First-principles data

A magnesium dopant on a silicon site (Mg_Si) in alpha-quartz silicon(IV) oxide in P3221, No. 154 (charge -1, spin 1/2, about C1 symmetry, nucleus: O with 1 Si at 1.65 Å and 1 Mg at 2.01 Å, with the most spin) was studied in r2SCAN on HSE06 geometries (remark: HSE06, which gave the structure, may spread the hole too far), where its ¹⁷O quadrupole coupling constant equals -9.78 MHz and its net spin within the atom's Voronoi cell equals 0.616 electrons.
Within r2SCAN on HSE06 geometries, interstitial Ti in monoclinic HfO2 in P21/c (charge +1, spin 1/2, about Ci symmetry, nucleus: O with 4 Hf at 2.15 to 2.29 Å, 3.13 Å from the atom with the most spin, mean of 2 alike) is found to have a ¹⁷O quadrupole coupling constant of 0.59 MHz and a net spin within the atom's Voronoi cell of 0.030 electrons.